DFT results

formula; symmetry; theory; static εr
Li₂Pt(OH)₆ (lithium hexahydroxoplatinate(IV)); #147; r²SCAN and r²SCAN+rVV10; 8.2